When zinc-doped AlSb (F-43m) with a dopant concentration of 5.4×10²⁰ atoms/cm³ (3.12% of the aluminum replaced) (periodic array of neutral dopants, at the undoped r2SCAN+rVV10 lattice, no spin-orbit coupling) is calculated with HSE06 on r2SCAN geometries (remark: not checked against measurements), the Fermi energy measured down from the top of the valence band in the dopant-free host with as many holes and a uniform neutralizing background is 0.180 eV.
When a substrate-free ZrO2 film with a thickness of 6 cation layers, cut parallel to the (010) plane of the polar Pca21 crystal (polar axis c, 2×1 cell, bare, doped with 2 Gd for Zr and 1 O vacancy per 54 Å² cell, dopants in the outermost cation layer) is calculated with LDA on r2SCAN+rVV10 geometries (remark: the same calculation in r2SCAN+rVV10 missed its lab check; the doped film is only metastable with the dopants in the middle; includes a rearrangement of a face with the dopants in the middle), the ΔE_seg with respect to the film centre (negative favours segregation) is 0.064 eV per Gd.
We ran dielectric-dependent r2SCAN hybrid on r2SCAN geometries on the non-dissociated screw dislocation in aluminum arsenide [F-43m, no. 216] (Burgers vector 1/2⟨110⟩, line along ⟨110⟩, core structure: glide set, reconstructed with a double period, dipole array with cores 20 Å apart) (remark: not checked against measurements) and found that its E/L (core + elastic) is 0.872 eV/Å.
When an O atom (in ClHOSn; bonded to H and Sn, and to Zn of the surface; donating an H bond to O) of the adsorbed product of the step O-SnCl3* + H2O → O-SnCl2(OH)* + HCl (earlier: SnCl4 binds at O-H and loses Cl as HCl) on hydroxylated wurtzite ZnO(0001), with 5.6 bridging OH per nm² (coverage 0.92 per nm²) is calculated with r2SCAN ΔSCF on r2SCAN+rVV10 geometries (remark: not checked against measurements; the slab has an unscreened polarization field; the product may have lower forms), the shift in O 1s core ionisation energy relative to oxygen attached to 2 H in H2O gas is -5.46 eV, the O 1s XPS shift due to initial-state effects, relative to O with 2 bonded H neighbors in H2O vapor is -1.84 eV and the final-state relaxation contribution to the O 1s chemical shift from oxygen bonded to 2 hydrogen atoms in the free H2O molecule is -3.62 eV.
We ran ωB97M-V/C-PCM//B3LYP-D4 on the breaking of the Si-Ge bond in a cluster model of SiGe, SiF3-Ge(GeH3)3, on reaction with F⁻ in the aqueous phase (3 further explicit waters, etchant at 1 mol/L, associative path) (remark: this method missed its lab check; no saddle was found, so a constrained structure stands in for it) and found that its free energy of the Si–F bond-forming transition state TS1 relative to the isolated reactants at 25 °C is 36.7 kJ mol⁻¹.
We ran HSE on an N vacancy with added OH near the interface of Si3N4 on the polar faces of GaN (1.2 Å into the amorphous Si3N4 from interface 1, the Ga face, (0001), of GaN against Si3N4) (remark: one site in one model; the passivant doesn't stay bonded at the defect) and found that its integrated spin density in charge state +2 is 0.00 Bohr magnetons.
When the protolytic cleavage of a ligand from MoI4 by CH3CH(CH3)OH yielding Mo(CH3CH(CH3)O)I3 and HI in the gas phase is calculated with ωB97X-D3(BJ), the first reactant's reacting Mo–I bond length is 2.53 Å, the Mayer bond order (MBO) of the reactive Mo–I bond in the first reactant is 1.28, the Hirshfeld charge of Mo in the first reactant is 0.34 e, the d(H–O) of the reacting bond in the second reactant is 0.96 Å and the second-reactant Mayer bond order for the H–O bond that undergoes reaction is 0.98.
When an In atom (neighbours O at 2.11, 2.12, 2.13, 2.21 and 2.21 Å; nearest metal In at 3.21 Å; 4.72 Å from the defect) at an O vacancy holding one H (charge 0; as H on metal; the missing O was bonded to 4 In; nearest metals In at 1.9 Å, In at 2.0 Å, In at 2.5 Å, In at 2.9 Å and In at 4.1 Å) in amorphous In-Ga-Zn-O (In:Ga:Zn = 10:1:1) is calculated with HSE06 on r2SCAN geometries (remark: not checked against measurements; a learned potential made the glass; it may ionize in a larger cell; this method's Ga and In couplings were 30 to 70% too small in two measured radicals; the isotropic part lacks core polarization; this form is never the stable one in HSE06), the isotropic ¹¹⁵In HFCC is 48.0 MHz, the principal value of A(¹¹⁵In) with the smallest magnitude is 45.9 MHz, the intermediate-magnitude principal value of the ¹¹⁵In hyperfine tensor is 46.1 MHz and the strongest principal hyperfine coupling to the indium-115 nucleus is 52.0 MHz.
We ran harmonic transition-state theory on RPBE//rev-vdW-DF2 on Si3H8* decomposition to SiH3SiHSiH3* + H* over Co/Si-terminated CoSi(100) with 13.7 atoms/nm² of predeposited silicon (1.17 nm² cell) and found that its log10 kb (s⁻¹ per site, unit coverages) at 300 °C is -3.3 and its log10 of the reactive sticking coefficient at 300 °C is -11.5.
We ran TASK on r2SCAN+rVV10 geometries on a wurtzite Al0.67Sc0.33N(0001) capacitor with short-circuited Mo(110) electrodes (8 cation planes thick, ordered alloy with zigzag chains of the rarer cation, bcc Mo strained to fit the film, abrupt single-domain model, with Al in place of the metal of the electrode's first plane at its top interface, at the bottom electrode) (remark: the same calculation in r2SCAN+rVV10 missed its lab check; an electrode reconstructed; includes any change in the interface's bonding) and found that its change in electron Schottky barrier height on polarization reversal (P away from minus toward the electrode) is -0.44 eV.
When a Zn atom (bonded to 4 O; 3.62 Å from the defect) at interstitial H (charge -1; as a hydroxyl; nearest metals Ga at 2.3 Å, Zn at 2.4 Å, Ga at 2.6 Å, Ga at 2.7 Å and Zn at 2.8 Å) in a-GaZnO (Ga:Zn = 1:2) is calculated with r²SCAN (remark: not checked against measurements; a learned potential made the glass; it may ionize in a larger cell; metals trap two of the electrons, and in HSE06 such forms are almost never as stable as charge +1; without the cell's charged background, about 0.2 eV higher per unit of positive charge; with the core hole its sign may differ), the Zn 1s BE shift (initial state only) vs. mean Zn BE of the defect-free film is 0.32 eV and the Zn 1s binding energy shift in the initial-state approximation, relative to the same atom without the defect is 0.12 eV.
We ran LAK on r2SCAN geometries on an O atom (bonded to 4 In at 2.16 to 2.29 Å) in a-InZnO (In:Zn = 5:1) (defect-free, quenched sample 6) (remark: such values missed their lab check; a learned potential made the glass; the sign means little, as η is near 1) and found that its ¹⁷O quadrupole coupling constant (C_Q) is 2.91 MHz.
We ran HISS on a nitrogen–platinum defect pair (N_Si–Pt_Si) in c-silicon (net spin 0 μB at charge +1 and 1 μB at charge 0) (remark: one charge is never the lowest (negative U); such barriers missed their lab check, and real ones can be far lower) and found that its Marcus barrier for electron capture in charge state +1 is 0.64 eV, its classical hole trapping barrier from configuration-coordinate potential energy curves, defect charge 0 before capture is 0.46 eV and its Marcus barrier for hole capture in charge state 0 is 0.48 eV.
We ran r²SCAN on a substitutional silver impurity at the aluminum site (Ag_Al) in wurtzite aluminum nitride [P63mc, no. 186] (charge +1, 3 unpaired electrons) and found that its Ag displacement from the ideal lattice site is 0.02 Å.
We ran r2SCAN with semicore states on the 12 In atoms in a-InGaO (In:Ga = 1:5) (defect-free, quenched sample 6) (remark: such values missed their lab check, which had only other elements; a learned potential made the glass) and found that its mean absolute ¹¹⁵In quadrupolar coupling constant C_Q over all sites is 227 MHz, its mean absolute value of C_Q (e²qQ/h) for ¹¹⁵In in the 5 InO5 polyhedra is 265 MHz and its mean absolute value of C_Q (e²qQ/h) for ¹¹⁵In in the 7 InO6 polyhedra is 201 MHz.
We ran PBEsol ΔSCF on r2SCAN+rVV10 geometries on an N atom (in C12H29N3Ta; bonded to C and Ta, and to Ti of the surface) of the adsorbed product of the step Ta(NtBu)(NEt2)3 → Ta(NtBu)(NEt2)2* + NEt2* on clean TiN(100) surface (coverage 0.86 per nm²) (remark: its lab check passed, but had no case like this; the product may have lower forms; the hole is probably overscreened in this small cell) and found that its N 1s BE (vs. EF, one-point calibration to experiment) is 397.62 eV and its N 1s relative binding energy (substrate line set to zero) is 0.19 eV.